Calculated properties

CdPb2SeTe2 (Imm2), (010) face, 9.3 Å film; hybrid DFT (HSE06); ionization potential 4.74 eV
ZrGeSeTe3 (Cmc21), sheet, 1 layer; HSE06+D3; ionization potential 5.24 eV
Cd3Hg2Se5 (R3m), (11-20) surface, 6.5 Å film; DFT (r2SCAN); ionization potential 5.70 eV
Tl3SeF (P21/m), (010) surface, 6.3 Å film; DFT (PBEsol); ionization potential 4.45 eV
In3N2P (Imm2), (100) face, 5.6 Å film; hybrid DFT (HSE06); ionization potential 5.55 eV
YScCSe (R3m), (11-20) surface, 3.6 Å film; r2SCAN+rVV10; ionization potential 3.84 eV
HgCaO2 (P63/mmc), (11-20) face, 5.3 Å film; DFT (PBEsol); ionization potential 4.55 eV
Bi2Sb4SeTe8, sheet; DFT-LDA (remark: doubtful); ionization potential 5.31 eV
HfCa2O4 (Pbam), (100) face, 11.4 Å film; hybrid DFT (HSE06); ionization potential 6.58 eV
Cu2Cs2SSe (Amm2), (010) face, 10.7 Å film; hybrid DFT (HSE06); ionization potential 3.01 eV
SbTeBr (P3m1), ultrathin sheet, 1 layer; LAK (remark: doubtful); ionization potential 6.47 eV
Al4AsSb3 (P3m1), (11-20) face, 4.3 Å film; EV93; ionization potential 5.07 eV